Simulation summary

Compound & Space group & Case & Theory & Result \\
\hline
Sr$_4$Cu$_4$SbAs$_3$ & I4mm & - & SevenNet-l3i5 (machine-learned potential) & Hill-averaged shear modulus G$_H$ 19.07 GPa; modulus of elasticity (Hill average) 48.92 GPa; max. Γ phonon freq. (computed cell) 159.2 1/cm; ΔE$_{mix}$ vs. P4/nmm SrCuAs and P4/nmm SrCuSb 11.17 meV atom⁻¹; ν$_H$ 0.282; polycrystalline P-wave velocity 3.359 km/s \\
FrVTe$_2$ (francium vanadium telluride) & C2/c & (001) face, slab thickness = 8.5 Å & PBEsol & density of states N(E) averaged over approximately E$_F$ ± 0.2 eV 0.655 states/eV per atom; DOS spin polarization near E$_F$ 78.99 %; maximum atom-resolved spin moment 2.008 μB \\